Task: estimate the r2SCAN+rVV10 result for an α-In2Se3-type monolayer of Al2S2Se (S-Al-S-Al-Se from the bottom) (the polar form is the one with its fourfold metal below, uniform polarization reversal at fixed lattice, at the transition state) (remark: not checked against measurements).
Answer: shortest Al-S distance (Al with 6 neighbors) 2.29 Å, longest Al-S distance (Al with 6 neighbors) 3.14 Å, shortest Al-Se distance (Al with 6 neighbors) 2.39 Å and longest Al-Se distance (Al with 6 neighbors) 2.44 Å